Computed values

Within r²SCAN, MgAl₂B₂₈ in #8 is found to have a compression modulus of 188 GPa.

ZrZn₂Sn in #123 was studied in r²SCAN, where its Fermi-level DOS projected onto Zr 4d orbitals (per eV per Zr atom) equals 0.61, its Fermi-level DOS projected onto Zn 3d orbitals (per eV per Zn atom) equals 0.008, its Fermi-level DOS projected onto Sn 5s orbitals (per eV per Sn atom) equals 0.020 and its Fermi-level DOS projected onto Sn 5p orbitals (per eV per Sn atom) equals 0.17.

Within r²SCAN, La₆FeSn₂ in #189 is found to have a volume per atom of 31.8 Å3/atom.

AgSb in P-1 was studied in r²SCAN, where its D(E_F) equals 0.33 per eV per atom.